## CH₃CH₂I* dissociation to C₂H₅* + I* on PF₃/Mo(110) with 3.6 PF₃ species/nm², A = 1.12 nm²
RPBE//rev-vdW-DF2 results
remark: not checked against measurements
reaction energy (each species adsorbed separately): -1.84 eV

## rutile SnO2 in P42/mnm, Zn on Sn's site, charge -1, spin 1/2, about Cs symmetry, nucleus: Sn with 6 O at 2.00 to 2.13 Å, 2.13 Å from the atom with the most spin
PBEsol on HSE06 geometries results
net spin on the atom (in its Voronoi cell): -0.005 electrons

## F-43m ZnSe with [N_Se] = 1.4×10²¹ cm⁻³ (6.25% of Se sites), without spin-orbit coupling, periodic arrangement of neutral dopant atoms, undoped bulk r2SCAN cell dimensions
HSE06 on r2SCAN geometries results
remark: this method missed its lab check
rise of the absorption edge: 0.156 eV
optical effective mass of the holes: 0.732 m_e
unscreened plasma energy: 1.61 eV

## isolated In(ads) at step B (triangular microfacet) of Pd(111)
transition-state theory on r2SCAN+rVV10 with PBEsol's prefactor results
remark: this method missed its lab check on barriers; the slab's magnetism may be an artefact; only a scale, as the barrier is under 3 kT
rate per path of hopping on the terrace (250 °C): 1.4e+11 s⁻¹
rate per path of hopping on the terrace (400 °C): 2.3e+11 s⁻¹

## the reaction Si2H6* → SiH3SiH2* + H* on Si-terminated NbSi2(10-12) precovered with 6.5 Br per nm², 1.53 nm² cell
harmonic transition-state theory on RPBE//rev-vdW-DF2 results
remark: the surface itself rearranges; the layer rearranges into a higher form than its reference, and a lower one may exist; an adsorbed state may be short-lived; the saddle has no imaginary mode on a rigid slab; DFT didn't follow the whole path
log10 of the backward rate constant in s⁻¹ (300 °C, per site at unit coverages): 5.6

## OH-terminated α-cristobalite SiO₂(101) with 4.9 single Si-OH groups per nm², band of the bend of OH bonded to Si (mixed with the Si-O stretch of OH bonded to Si; motion of the slab's own bonds; 5 modes per cell) at the reacting site after the step O-SiMe3* + Al2Me6 → O-Al2Me5* + SiMe4 (earlier: SiMe3(NMe2) binds at O-H and loses NMe2 as HNMe2), simulation cell of 1.6 nm²
rev-vdW-DF2 results
remark: not checked against measurements; the product may have lower forms
infrared intensity (per cell, field normal to the surface): 320 km/mol

## monoclinic ZrO₂ in P2₁/c, #14, Ti_Zr center, overall spin moment 1 μB when the defect charge is +1, 0 μB when it is 0
HISS results
remark: the same atoms are lower as another defect; the host also self-traps holes; from an extrapolated curve; such barriers missed their lab check, and real ones can be far lower
classical capture barrier from the configuration-coordinate curves (hole capture at charge 0): 0.05 eV
Marcus capture barrier (hole capture at charge 0): 0.05 eV

## V_O + 2 H near the a-Al₂O₃/a-SiO₂ interface, distance from interface 1 into the amorphous Al₂O₃: 1.2 Å
HISS results
remark: one site in one model; includes a wider rearrangement of the stack; an unsure charge correction; a lower structure may be missing; not checked against measurements
binding energy (positive if bound) relative to 2 free H atoms (charge +2 before and after): 4.35 eV
binding energy (positive if bound) relative to 2 free H atoms (Fermi level at mid-gap of amorphous Al2O3): 4.35 eV

## C in Fd-3m, #227, Fe_C center, charge -1, spin 1/2, about C3v symmetry, nucleus: C with 4 C at 1.49 to 1.55 Å, 2.64 Å from the atom with the most spin, mean of 3 alike
HSE06 results
principal ¹³C hyperfine value (smallest in size): 14.8 MHz
principal ¹³C hyperfine value (middle in size): 15.3 MHz
principal ¹³C hyperfine value (largest in size): 20.7 MHz
core-polarization part of the isotropic ¹³C hyperfine coupling: -1.11 MHz

## the reaction SiH3Cl* → SiH3* + Cl* on Si-terminated CoSi2(111) precovered with 1.8 PF3 per nm², 1.12 nm² cell
rev-vdW-DF2 results
remark: this method missed its lab check on clean surfaces' barriers
activation barrier from the adsorbed reactant: 0.72 eV
reverse activation barrier from the separately adsorbed products: 1.33 eV
energy of the transition state relative to the gas-phase reactant: 0.37 eV
energy of the transition state less that on the clean surface, both relative to the gas: -0.09 eV

## reaction Rh(Cp)* + O* → Rh(cyclo[CCHCHCHCH])* + OH* on Rh(111)
harmonic transition-state theory on r2SCAN+rVV10//rev-vdW-DF2 results
remark: the same calculation in rev-vdW-DF2 missed its lab check on barriers; an adsorbate's ring lies on the surface, and has nearly left its metal; the slab's lower magnetic state isn't used
log10 of the backward rate constant in s⁻¹ (300 °C, per site at unit coverages): 0.4

## fluorinated α-Al₂O₃(0001) with 10.2 F/nm², ligand transfer F* + Ga(CH3)3 → CH3* + GaF(CH3)2, which hands CH3 to a top Al atom (originally bonded to 2 O and 2 F), cell area 1.37 nm²
r2SCAN+rVV10 results
remark: the starting site has a lower form
zero-point correction to the reaction energy (from the separated reactants to the separated products): 0.00 eV

## V-doped Si₃Ge (P-4m2, 2.08% of Si sites substituted, 7.5×10²⁰ cm⁻³), chemically ordered alloy, supercell of neutral dopants, mm2 dopant site with 2 Si and 2 Ge nearest neighbors, lattice constants from undoped r2SCAN, SOC not included
r²SCAN results
remark: not checked against measurements; another form is close in energy, and other methods may prefer it
calculated mean energy of the majority-spin V d level in the gap (above the valence band edge): 0.28 eV
calculated bottom of the majority-spin V d level in the gap (above the valence band edge): 0.17 eV
calculated top of the majority-spin V d level in the gap (above the valence band edge): 0.36 eV
filling of the majority-spin V d level in the gap: 1.0 %
share on V of the majority-spin V d level in the gap: 84 %

## reaction Ir(EtCp)(CO)2* → Ir(CO)2* + (EtCp)* on Ir(111) precovered with 5.6 CO per nm², A = 1.61 nm²
harmonic transition-state theory on rev-vdW-DF2 results
remark: this method missed its lab check on clean surfaces' barriers; any barrier to entering the layer is left out; may be too fast, as any rise to the separated fragments isn't counted
log10 of the reaction probability per collision from the gas (300 °C, if the layer doesn't block it): 0.0

## zinc-blende GaAs in F-43m, Si on As's site next to a vacancy of Ga, net spin 0 μB at charge 0 and 1 μB at charge -1
r²SCAN results
remark: it has rearranged away from the named sites; the same atoms are lower as another defect; one charge is never the lowest (negative U); one vibration describes it poorly; such values missed their lab check
effective phonon energy (charge 0, along the 0/-1 configuration coordinate): 20 meV
Huang Rhys factor (charge -1, from the geometry of charge 0): 37
effective phonon energy (charge -1, along the 0/-1 configuration coordinate): 20 meV

## wurtzite GaN in P6₃mc, #186, (Be_Ga–As_N) defect complex, lowest formation energy configuration for each q
HSE06 results
remark: not checked against measurements
change in formation energy at a hydrostatic volume change of -1.5% (charge +1, Fermi level at the valence band top): 162 meV
change in formation energy at a hydrostatic volume change of +1.5% (charge +1, Fermi level at the valence band top): -170 meV
change in formation energy at -2% biaxial strain in the (001) plane (charge +1, Fermi level at the valence band top): 189 meV
change in formation energy at +2% biaxial strain in the (001) plane (charge +1, Fermi level at the valence band top): -159 meV
change in formation energy at -1% strain under uniaxial stress along [100] in the most favourable orientation (charge +1, Fermi level at the valence band top): -46 meV
change in formation energy at +1% strain under uniaxial stress along [100] in the most favourable orientation (charge +1, Fermi level at the valence band top): -106 meV